Computed values

Compound & Symmetry & System & Method & Result \\
\hline
V₃Nb₃As₂ & R32 & - & PBE & isotropic shear modulus μ (Hill approximation) 88.03 GPa; E_VRH 227.3 GPa; elastic constant C11 292.4 GPa; elastic constant C12 126.6 GPa; elastic constant C13 125.9 GPa; elastic constant C33 291.1 GPa \\
ZrSnS4 & - & sheet & PBE & average nearest-neighbor distance 2.569 Å; height difference Δz between the highest and lowest atoms 2.929 Å; cell length a 3.674 Å; b-axis lattice constant 6.468 Å; average nearest-neighbor distance at the 6-coordinate Zr site 2.587 Å \\
Hg₃Ca₂Ge & R3̄m & - & PBE & average volume per atom 25.3 Å3/atom \\
Mn2FeO3 & P-3m1 & - & SevenNet-l3i5 (machine-learned potential) & isotropic shear modulus μ (Hill approximation) 33.76 GPa; E_VRH 95.38 GPa; elastic constant C11 246.1 GPa; elastic constant C12 159.6 GPa; elastic constant C13 144.5 GPa; elastic constant C33 243.9 GPa \\